{"compound": "LuRhH6", "space_group": "R-3m, no. 166", "method": "DFT-r2SCAN", "mass density [g cm⁻³]": 7.493, "⟨dNN⟩ [angstrom]": 1.722, "lattice constant a [angstrom]": 4.339, "c-axis lattice parameter [angstrom]": 11.58, "mean Lu-site bond distance (CN = 12) [angstrom]": 2.389}